Simulation summary

Within r²SCAN, the (101) face of scandium zirconium nitride (ScZr4N4) (C2/m, No. 12) is found to have a surface energy of 1.58 J/m2.
Within vdW-DF-cx, FeGa2S4 (P-3m1) is found to have a barrier to sliding of 1.34 meV/Å² and a barrier to sliding, at the harder gap if there are two of 1.34 meV/Å².
Within r²SCAN, the (40-1) surface of Nb4Ru (C2/m) (remark: on (40−1), with the saddle 0.63 eV below the gas) is found to have a barrier to splitting gaseous H2O in r2SCAN of 0.00 eV.
Within r²SCAN+rVV10, LiBiS2 (I41/amd) is found to have a density of 5.46 g/cm³, an energy above competing phases of 13 meV/atom and a cohesive energy of 3.43 eV/atom.
Within DD-RSH-CAM, as a correction to r²SCAN, the (010) Mg3Te2Se surface (Cc, No. 9) (against: CdTe) is found to have an ionisation energy by DD-RSH-CAM of 6.84 eV and an electron affinity by DD-RSH-CAM of 2.96 eV.
Eu11Zn6Sb12 (C2/m) was studied in r²SCAN+rVV10, where its formation energy equals -0.97 eV/atom.
Within r²SCAN, barium gold silicide (BaAu3Si2) (C2/m, No. 12) is found to have a calculated band gap of 0.00 eV.
bismuth tin sulfide (Bi4SnS7) (P-3m1, No. 164) was studied in HSE06+D3, where its volume equals 24.5 Å³/atom.
Within the study of a defect (r²SCAN, against HSE06's band edges, with one trapped carrier's self-interaction removed), Cl(i) in barium magnesium oxide (BaMg2O3) (Immm, No. 71) is found to have a defect's formation energy in mid-gap, under the growth that favours it of 5.76 eV.
Within r²SCAN+rVV10, HgAg2GeTe3S (Cm, No. 8) is found to have a net magnetic moment of 0.00 μB/atom.
Within r²SCAN+U, manganese vanadium oxide (Mn2V3O8) (C2/m, No. 12) is found to have a net magnetic moment of 0.00 μB/atom.
Within r²SCAN, titanium molybdenum germanide (Ti4MoGe3) (P6322, No. 182) is found to have a volume of 15.9 Å³/atom.
rubidium copper tantalum telluride (RbCu2TaTe4) (Ama2, No. 40) was studied in r²SCAN+rVV10, for its lowest face, where its surface energy equals 0.21 J/m² and its ionisation energy of the face equals 4.13 eV.
Within r²SCAN, L12 Fe3Ge is found to have a bulk modulus of 170 GPa.
Co3GaGe2 (P6/mmm) was studied in r²SCAN, where its mean energy of a set of vacancies equals 1.72 eV.
Within r²SCAN, fcc sodium is found to have a formation energy of 0.00 eV/atom.
Within r²SCAN, Pd4Cu5Ge (P4/m) is found to have a net magnetic moment of 0.00 μB/atom.
Within r²SCAN, Zr6O (P-31c) is found to have a net magnetic moment of 0.00 μB/atom.
Within r²SCAN, YNi4Pt (Cmmm) is found to have a net magnetic moment of 0.31 μB/atom.
Within DFT-LDA, potassium zirconium telluride (KZr5Te10) (P-1, No. 2) is found to have a volume of 35.0 Å³/atom.
Within r²SCAN, the (113) face of scandium copper silicide (Sc2CuSi3) (Fmmm, No. 69) is found to have a surface energy of 1.33 J/m2.
Within r²SCAN+rVV10, the (100) surface of Li2BaSnSe4 (Ama2) is found to have a semilocal electron affinity of 2.39 eV and a semilocal ionisation energy of 4.67 eV.
Within r²SCAN, Al35As36P (P-3m1, No. 164) is found to have a bulk modulus of 93 GPa.
rhenium monosilicide (P213, No. 198) was studied in r²SCAN, where its shear modulus equals 99 GPa and its Young's modulus equals 265 GPa.